adsorbate-free Rh(111), surface Rh atom (bonded to 9 Rh, and to Cl of the adsorbate; level with the adsorbate-free surface's top heavy atom; one of 6 alike) beside intact adsorbed WCl6, surface coverage 1.01 nm⁻² by PBEsol ΔSCF on r²SCAN+rVV10 geometries (remark: its lab check passed, but had no case like this; at best metastable, as a reacted form is lower) -> core-level Rh 3d5/2 binding energy (from the Fermi level, calibrated to one measured line) 306.96 eV, core-level Rh 3d5/2 binding-energy shift (relative to the substrate's own line) -0.26 eV